compound, symmetry, theory, atomic volume [Å³/atom]
hexagonal InAlO3, No. 194, r²SCAN, 11
orthorhombic OsAsP, No. 19, r²SCAN, 16
Hf5As4, I4/m, r²SCAN, 21
cubic Zn15RhTe16, No. 217, r2SCAN+rVV10, 28
trigonal LiNi16Si24Te8, No. 164, r²SCAN, 16
orthorhombic Cs2InO2, No. 72, r2SCAN+rVV10, 25
trigonal SrHf2N3, No. 164, r2SCAN+rVV10, 13
orthorhombic Hg2CdSe2S, No. 36, HSE06+D3, 27
Ca2Sc3Ge4, Pnma, r²SCAN, 22
monoclinic InGa2Te3, No. 12, r2SCAN+rVV10, 32
trigonal CaY2ThTe6, No. 162, r2SCAN+rVV10, 36
orthorhombic CuSi2N3, No. 36, r²SCAN, 10
Zn2P2Se6, R-3, HSE06, 26
RbTm5S8, C2/m, r2SCAN+rVV10, 25
Sr9Ge2S8, P2, r²SCAN, 29
tetragonal BeZnSi2As4, No. 121, r²SCAN, 20
Ba3Ir2O7, I4/mmm, r²SCAN, 14
orthorhombic Ge2(CN2)N2, No. 61, r²SCAN, 15
tetragonal NaSiTe2, No. 114, r2SCAN+rVV10, 33
hexagonal CsSc18As12Te9, No. 189, r²SCAN, 26
monoclinic RbH6Si12C12O3I, No. 11, r²SCAN, 12
tetragonal Ti2FeCo3GaGe, No. 129, r²SCAN, 12
L10 NiCu, P4/mmm, r²SCAN, 11
hexagonal Pt3AgSn4, No. 194, BEEF-vdW, 22